GGA-PBEsol run on rock salt gallium nitride (001) surface (Fm-3m, cubic), slab thickness = 8.4 Å finished: surface energy = 1.06 J/m²
MACE-MPA-0 (machine-learned potential) run on rhombohedral ordered Hg0.5Zn0.5Te (11-20) surface (R3m, rhombohedral), slab thickness = 4.4 Å finished: surface energy = 0.10 J/m²
GGA-PBEsol run on orthorhombic Nb2WVO8 (010) surface (Cmm2, orthorhombic), slab thickness = 3.4 Å (remark: not the ground state) finished: surface energy = 1.11 J/m²
GGA-PBEsol run on tetragonal CoCuAl2 (110) surface (P4/mmm, tetragonal), slab thickness = 10.1 Å finished: surface energy = 1.78 J/m²
GGA-PBE run on C54 titanium disilicide (100) surface, slab thickness = 4.8 Å finished: surface energy = 1.92 J/m²
DFT-LDA run on Ge2N2O (Cmc21), (010) surface, 11.7 Å film (remark: doubtful: it includes the strain energy of another functional's geometry) finished: surface energy = 1.77 J/m²
GGA-PBE run on corundum-type indium oxide (0001) surface, slab thickness = 7.3 Å (remark: doubtful: it includes the strain energy of another functional's geometry) finished: surface energy = 1.22 J/m²
PET-OMat-S (machine-learned potential) run on Ni2CuSn (Ama2), (100) surface, 4.2 Å film finished: surface energy = 1.16 J/m²
PET-MAD-S 1.6 (machine-learned potential) run on anduoite (ruthenium diarsenide), (100) facet, slab thickness = 8.1 Å finished: surface energy = 2.10 J/m²
PET-OMat-S+D3(BJ) (machine-learned potential) run on trigonal Al2GaP2As (11-20) surface (P3m1, trigonal), slab thickness = 5.9 Å finished: surface energy = 1.06 J/m²
PET-OMAD-S (machine-learned potential) run on HfWO4 (P21), (100) surface, 9.8 Å film finished: surface energy = 1.24 J/m²
GGA-PBEsol run on monoclinic sodium cuprate(III) (NaCuO2) (C2/m, monoclinic), (010) facet, slab thickness = 8.3 Å (remark: doubtful: it includes the strain energy of another functional's geometry) finished: surface energy = 1.66 J/m²